Computed values

Li3N (trilithium nitride) (space group Pm-3m) was studied in rev-vdW-DF2, where its calculated smallest direct gap equals 1.680 eV.
Zn5CdS3Se3 (space group P3m1) was studied in r2SCAN, where its volume equals 22 Å³/atom.
Within WC, AuAg2Zn (space group I-4m2) is found to have a formation energy of -0.1 eV/atom.
Within r2SCAN, Ta2YLaO8 (space group C2) is found to have a hole mass (harmonic mean over directions) of 1.960 m_e.